DFT results

ωB97M-V//r2SCAN+rVV10 predicts that the etch step (*Si)3SiH + H2(g) → (*Si)2SiH2 + *SiH (H2 breaking the Si-Si back bond) on Si(111) with a full layer of H, one on each top Si atom (A = 1.15 nm² per surface cell) (remark: not checked against measurements) has an initial-state adsorption energy E_ads (negative values indicate binding) of -0.03 eV and an energy change from the separated reactants to the product of 0.72 eV.

r2SCAN+rVV10 gives the reaction Hf-O-H* + LaCp3 → Hf-O-La(C5H5)2* + CpH (next cycle's ligand exchange; following O-H* + HfCl4 → O-HfCl3* + HCl and then O-HfCl3* + H2O → O-HfCl2(OH)* + HCl and then O-HfCl2(OH)* + H2O → O-HfCl(OH)2* + HCl and then O-HfCl(OH)2* + H2O → O-Hf(OH)3* + HCl; the grafted Hf is bonded to one O and one OH of the surface) on α-cristobalite SiO₂(101) with 4.9 single Si-OH groups per nm² (lateral cell area of 1.63 nm²) (remark: not checked against measurements) a binding energy before reaction (negative if bound) of -1.52 eV, an E(separated products) − E(separated reactants) of -0.28 eV, an overall reaction energy at the best site found, separated reactants to separated products of -0.67 eV, an energy of reaction from isolated reactants to adsorbed products, before any product desorbs of -1.36 eV and a desorption energy of the gaseous product of 1.08 eV.